Calculated properties

Q: What does optB86b-vdW give for a monolayer of PtSe₂ atop a polar In₂Te₃ monolayer isostructural with α-In₂Se₃ (2×2 on √3×√3, rotated 30°, strain on the polar layer, value with P pointing at PtSe₂ minus value with P pointing away from it) (remark: not checked against measurements)?
A: The change in the electrostatic potential step ΔV (vacuum above minus vacuum below) is 1.602 V, the ΔCBO (PtSe₂ CBM − polar-layer CBM) is -0.913 eV and the shift in mean atomic-site electrostatic potential of PtSe₂ with respect to that of the polar layer is 0.761 V.